Computed values

Formula & Functional & Result \\
\hline
an adatom of Au on free-standing monolayer MoS2 (2H) under 2% biaxial compression & dielectric-dependent range-separated hybrid r2SCAN & favored charge state with the Fermi energy at the gap centre 0.00 e; highest thermodynamically stable charge state 1 e; lowest thermodynamically stable charge state -1 e \\
Rh on W's site in free-standing monolayer 2H-WSe2 & rev-vdW-DF2 & favored charge state with the Fermi energy at the gap centre 0.00 e \\